{"formula": "the fourth transition state in the aqueous oxidation of the In-P bond of In(OH)2(H2O)-PH2 (a cluster model of InP) by H2O2", "case": "3 further explicit waters, etchant at 1 mol/L, multistep oxidation; at this point: 2 H transfers", "xc": "ωB97M-V/SMD//B3LYP-D4", "WBI(In–P_leaving)": 0.54, "net atomic charge of the indium centre from intrinsic atomic orbitals [e]": 1.40, "IAO charge on the leaving P [e]": 0.76}
{"formula": "non-crystalline In-Ga oxide of metal composition In:Ga = 1:5", "case": "O atom (bonded to 3 Ga; 2.90 Å from the defect) at an O vacancy (charge +2; the missing O was bonded to 1 In and 2 Ga; nearest metals Ga at 2.5 Å, In at 2.7 Å, In at 3.4 Å, Ga at 3.6 Å and Ga at 3.7 Å)", "xc": "r2SCAN", "remark": "not checked against measurements; a learned potential made the glass; includes a lasting rearrangement of the glass; without the cell's charged background, about 0.2 eV higher per unit of positive charge; with the core hole its sign may differ", "initial-state O 1s binding energy relative to the average for oxygen in the defect-free film [eV]": -0.40, "defect-induced initial-state shift in the O 1s binding energy of the same atom [eV]": -0.57}
{"formula": "pristine rutile SnO2(110)", "case": "C atom (in C9H17HfN2; bonded to H, 2 C and Hf; one of 5 alike) of reacted HfCp(NMe2)3 (split into C9H17HfN2 (on O) and C2H6N (on Sn)), adsorption density 0.78 nm⁻²", "xc": "HSE06 ΔSCF on r2SCAN+rVV10 geometries", "remark": "its lab check passed, but had no case like this; other products may be lower", "C 1s BE (vs. E_vac of the adsorbate-free surface, one-point calibration to experiment) [eV]": 290.85}
{"formula": "diamond cubic Si", "sg": "Fd-3m", "case": "Te on Si's site next to Te on Si's site, net spin 0 μB at charge +2 and 1 μB at charge +1", "xc": "HSE06", "remark": "it has rearranged away from the named sites; such values missed their lab check", "photoluminescence linewidth at 0 K for recombination of a conduction-band electron with the defect in charge state +2 [eV]": 0.05, "emission bandwidth at 0 K for hole capture by a center of charge +1 [eV]": 0.06}
{"formula": "otherwise H-covered AlN(0001)", "case": "reaction GeH4(g) + NH2* → NH(GeH3)* + H2(g) (exchange with a surface group; the two bonds swap partners) at a surface Al atom, H on three top atoms in four, a neighbouring Al bears H, 1.00 nm² cell", "xc": "r2SCAN+rVV10", "remark": "the surface rearranged as it relaxed", "transition-state interatomic distance of the Ge–N bond made in the reaction [angstrom]": 2.61, "d(H–H) at the TS (bond formed) [angstrom]": 0.85, "TS bond length of the Ge–H bond that is cleaved [angstrom]": 1.86, "TS bond length of the N–H bond that is cleaved [angstrom]": 1.66, "νi(TS), lower bound [1/cm]": 925}
{"formula": "monoclinic HfO2", "sg": "P21/c", "case": "In on Hf's site next to interstitial Cu, charge 0", "xc": "r2SCAN", "Bader charge on a single O atom at 1.8 Å from the defect centre [e]": -1.33, "mean Bader charge on 2 O atoms at 1.9 Å from the defect centre [e]": -1.29, "Bader charge on a single O atom at 2.4 Å from the defect centre [e]": -1.34, "Bader charge on a single O atom at 2.9 Å from the defect centre [e]": -1.29, "mean Bader charge on 3 O atoms at 3.0 Å from the defect centre [e]": -1.31, "Bader charge on a single Hf atom at 3.0 Å from the defect centre [e]": 2.64}
{"formula": "amorphous In-Ga-Zn oxide (In:Ga:Zn = 3:1:1)", "case": "O atom (bonded to 1 Ga and 2 Zn; 3.18 Å from the defect) at an O vacancy with one H 2.2 Å away (charge -1; as H on metal; the missing O was bonded to 2 In and 1 Zn; the metals nearest to the vacant site are In at 1.6 Å, Zn at 1.7 Å, In at 2.4 Å, Ga at 3.3 Å and In at 3.5 Å)", "xc": "LAK on r2SCAN geometries", "remark": "such values missed their lab check; a learned potential made the glass; it may ionize in a larger cell; metals trap two of the electrons, and in HSE06 such forms are almost never as stable as charge +1", "¹⁷O quadrupole coupling constant (C_Q) [MHz]": 3.94}
{"formula": "fluorine incorporated in place of oxygen in an amorphous oxide of In, Ga and Zn in the atomic ratio 5:1:3", "case": "O position, pre-defect bond distances (Å): 1.92 (Ga), 2.14 (Zn), 2.26 (In), 2.28 (In)", "xc": "HISS", "remark": "a learned potential made the glass; not checked against measurements; one site in one model; one of its charges may have a lower form", "(+/-) transition level below the conduction band [eV]": -0.62}
{"formula": "amorphous SiO2 with an amorphous HfO2 overlayer", "case": "O atom (bonded to 1 Si at 1.59 Å and 1 Hf at 2.02 Å with an angle of 160°; 5.0 Å from the defect's centre; 0.2 Å into the amorphous SiO2 from the interface) at interstitial O (charge -2; 1.4 Å into the amorphous SiO2 from the interface) in a stack", "xc": "r2SCAN ΔSCF on HSE06 geometries", "remark": "atoms' shifts narrowly missed their lab check; one small model of the interface; includes a wider rearrangement of the stack; a lower structure may be missing; includes this model's interface dipole", "O 1s core-level shift with respect to the mean binding energy in the interior of a-HfO2 without the defect [eV]": -0.01}
{"formula": "first transition state in the aqueous cleavage of the Si-O bond of Si(OH)3-OTi(OH)3 (a cluster model of a silicate of Ti) by acid hydrolysis with H3O⁺", "case": "3 further explicit waters, etchant at 1 mol/L, associative path; at this point: Si-O forms and H transfer", "xc": "ωB97M-V/SMD//B3LYP-D4", "WBI(Si–O_leaving)": 0.62, "net atomic charge of the silicon centre from intrinsic atomic orbitals [e]": 1.87, "IAO charge on the leaving O [e]": -0.78, "Wiberg index of the developing Si···O bond": 0.46}
{"formula": "the reaction COH* → OH* + C* on Al/Cu-terminated η2-CuAl(001) (axes b < c < a)", "xc": "rev-vdW-DF2", "remark": "this method missed its lab check", "energy barrier for the surface reaction from the adsorbed initial state [eV]": 0.11}
{"formula": "V_O near the a-La2O3/a-SiO2 interface", "case": "at a depth of 4.9 Å in amorphous La2O3 from interface 2, 4-fold coordinated by La", "xc": "HISS", "remark": "one site in one model; shallow levels aren't counted; the defect moves or rebonds away from this site; a lower structure may be missing", "stable charge state q at EF = EV (amorphous La2O3) [e]": 2, "most stable charge state when EF lies at the CBM of a-La2O3 [e]": 0.00}
{"formula": "amorphous indium gallium zinc oxide with an atomic ratio of In:Ga:Zn = 2:3:1", "case": "O atom (bonded to 2 In, 1 Ga and 1 Zn; 2.73 Å from the defect) at an O vacancy (charge +2; the missing O was bonded to 1 In and 2 Ga; nearest metals Ga at 2.2 Å, In at 2.2 Å, Ga at 2.8 Å, Zn at 3.0 Å and In at 3.1 Å)", "xc": "r2SCAN", "remark": "not checked against measurements; a learned potential made the glass; without the cell's charged background, about 0.2 eV higher per unit of positive charge; with the core hole its sign may differ", "initial-state O 1s binding energy relative to the average for oxygen in the defect-free film [eV]": 0.13, "defect-induced initial-state shift in the O 1s binding energy of the same atom [eV]": -0.29}
{"formula": "Cu at one Ti site 4.2 Å deep in the TiN(100) slab", "xc": "rev-vdW-DF2", "remark": "this method missed its lab check on pure metals", "substitution energy E_sub (Cu on the Ti site, elemental solid reference states) [eV]": 4.77}
{"formula": "H3PO4 attack on a ScCl2(H2O)-OSc(OH)2(H2O) cluster representing Sc2O3 with Sc–O bond rupture in aqueous medium", "case": "with 3 extra explicit water molecules and 1 M etchant, route where the new group first attaches to the metal", "xc": "ωB97M-V/C-PCM//B3LYP-D4", "remark": "this method missed its lab check; the metal has fewer neighbors than in many solids, so may react far more easily than its film; the metal may hold too few waters; ωB97M-V's barriers on metals are below measured ones; forms with a further bridge, which can be much lower, were left out", "largest free energy barrier at 25 °C measured from the reactants or any preceding minimum [kJ/mol]": 55.4, "log10(k_Eyring/s⁻¹) per bond at 25 °C with 1 mol/L etchant": 3.1}
{"formula": "α-quartz SiO2", "sg": "P3221", "case": "C on O's site next to interstitial Cu, net spin 1 μB at charge -2 and 0 μB at charge -3, in a metastable form at charge -3", "xc": "HSE06", "remark": "one charge is never the lowest (negative U); an unsure charge correction; such barriers missed their lab check, and real ones can be far lower", "classical activation energy for electron capture at charge -2, from the CC diagram [eV]": 0.17, "nonradiative electron capture barrier in the Marcus approximation, charge state -2 before capture [eV]": 0.14}